Y2IrRh3Ge4 in C222, In substituting for Ge (next to 1 Ge and 4 Rh), 1 in 12 / PBEsol / average DOS within approximately ±0.4 eV of the Fermi level 0.445 states/eV per atom
YLaSbO2 in I4mm, no. 107, neutral B interstitial defect (B_i), 25-atom cell / PBEsol / average DOS within approximately ±0.4 eV of the Fermi level 0.114 states/eV per atom
NiPt2Cr in P4/mmm, no. 123, W-for-Cr substitution (W_Cr), 12.5% W / PBEsol / average DOS within approximately ±0.4 eV of the Fermi level 1.088 states/eV per atom / spin polarization P close to the Fermi level 57.28 % / net spin magnetization integrated over the cell 18.54 Bohr magnetons / largest atomic spin magnetic moment 2.717 Bohr magnetons
SnTiZr2S2Se6 in P1, no. 1 / optPBE-vdW / average DOS within approximately ±0.4 eV of the Fermi level 0.226 states/eV per atom